First-principles data

crystal	symmetry	system	functional	mean density of states in a window of roughly ±0.4 eV centred on EF [states/eV per atom]
AgCd2AlTe4	Pmm2	-	DFT (r2SCAN)	0.021
hexagonal pentatitanium trisilicide	-	Ge replacing Si, doped with 16.7% germanium	rSCAN	0.631